Simulation summary

Ba7Cu24SnO32 (Fmm2) by r2SCAN+U → net magnetic moment μ 0.00 Bohr magnetons per atom
Ag16 Cd8 Cu1 O32 Si7 (P1) by r²SCAN (remark: the magnetic order is undecided) → net magnetic moment μ 0.02 Bohr magnetons per atom
Al1 Cd1 Cu1 S3 (C222) by HSE06 → net magnetic moment μ 0.00 Bohr magnetons per atom
Ga16 La7 O36 Ru1 (P1) by r²SCAN (remark: the magnetic order is undecided) → net magnetic moment μ 0.02 Bohr magnetons per atom
CaC2-III (C2/m) by r2SCAN+rVV10 → net magnetic moment μ 0.00 Bohr magnetons per atom
Ga2 Sc3 Tc1 (P-3m1) by r²SCAN → net magnetic moment μ 0.00 Bohr magnetons per atom
Pb3 Y5 (P6_3/mcm) by r²SCAN (remark: the magnetic order is undecided) → net magnetic moment μ 0.05 Bohr magnetons per atom
Hf2 N3 Na1 (P-3m1) by r²SCAN → net magnetic moment μ 0.00 Bohr magnetons per atom